Computed values

Ni₂Pt₅ in I4/mmm, #139, +1.5% uniaxial strain along [110], other dimensions held; DFT-PBEsol; mean distance to the nearest neighbour 2.608 Å; shortest distance from Pt to its first shell of neighbours 2.581 Å; longest distance from Pt to its first shell of neighbours 3.139 Å
4H-germanium in P6₃/mmc, #194, +3% shear strain between [0001] and [11-20]; DFT-r2SCAN; mean distance to the nearest neighbour 2.445 Å; shortest distance from Ge to its first shell of neighbours 2.445 Å; longest distance from Ge to its first shell of neighbours 2.474 Å
HfTiNaTe₄ in Cm, #8, on the lattice of NaCrHfTe4; DFT-r2SCAN; mean distance to the nearest neighbour 2.894 Å; mean distance from the Ti site to its 6 nearest neighbours 2.850 Å
V₃HfO₆ in R-3, #148, on the lattice of HfNb3O6; DFT-r2SCAN; mean distance to the nearest neighbour 2.010 Å; mean distance from the V site to its 5 nearest neighbours 2.055 Å
CoTi in P4/mmm, #123, on the lattice of TiIr; DFT-PBEsol; mean distance to the nearest neighbour 2.687 Å; mean distance from the Co site to its 12 nearest neighbours 2.757 Å
NbTaPtTe₆ in Cm, #8, +3% biaxial strain in the (001) plane, other dimensions held; r2SCAN+rVV10; mean distance to the nearest neighbour 2.721 Å; shortest distance from Te to its first shell of neighbours 2.617 Å; longest distance from Te to its first shell of neighbours 2.955 Å
C₅N₄ in R3c, #161, +6.75% shear strain between [1-100] and [11-20]; HSE06+D3; mean distance to the nearest neighbour 1.184 Å; shortest distance from N to its first shell of neighbours 1.147 Å; longest distance from N to its first shell of neighbours 1.148 Å
BaLa2Ir in R-3m, on the lattice of BaLa2Co; DFT-PBEsol; mean distance to the nearest neighbour 3.110 Å; mean distance from the Ir site to its 6 nearest neighbours 2.803 Å
magnesium metagermanate in Pnma, #62, on the lattice of MgSiO3; DFT-r2SCAN; mean distance to the nearest neighbour 1.851 Å; mean distance from the Ge site to its 6 nearest neighbours 1.834 Å
RhV₇ in I4/mmm, #139, -3% biaxial strain in the (001) plane, other dimensions held; DFT-r2SCAN; mean distance to the nearest neighbour 2.499 Å; shortest distance from V to its first shell of neighbours 2.485 Å; longest distance from V to its first shell of neighbours 3.036 Å
AuCr₃ in Pm-3n, #223, on the lattice of V3Au; DFT-r2SCAN; mean distance to the nearest neighbour 2.491 Å; mean distance from the Cr site to its 14 nearest neighbours 2.812 Å
RuHf₁₁ in Immm, #71, on the lattice of Nb11Ru; DFT-r2SCAN; mean distance to the nearest neighbour 2.704 Å; mean distance from the Hf site to its first shell of neighbours 2.983 Å
Mg₂Pb₆TeSSe₆ in I4mm, #107, on the lattice of Pb6Cd2TeSSe6; DFT-r2SCAN; mean distance to the nearest neighbour 2.871 Å; mean distance from the Mg site to its 6 nearest neighbours 2.963 Å
Nb₆Ta in I4/mmm, #139, +2.4% biaxial strain in the (001) plane, other dimensions held; DFT-r2SCAN; mean distance to the nearest neighbour 2.904 Å; shortest distance from Ta to its first shell of neighbours 2.909 Å; longest distance from Ta to its first shell of neighbours 2.909 Å
CoV₃ in Pm-3n, #223, +3% uniaxial strain along [110], other dimensions held; DFT-r2SCAN; mean distance to the nearest neighbour 2.393 Å; shortest distance from V to its first shell of neighbours 2.308 Å; longest distance from V to its first shell of neighbours 2.886 Å
Mg6CuGa in Amm2, +1.5% shear strain between [100] and [010]; DFT-r2SCAN; mean distance to the nearest neighbour 2.938 Å; shortest distance from Ga to its first shell of neighbours 2.954 Å; longest distance from Ga to its first shell of neighbours 3.119 Å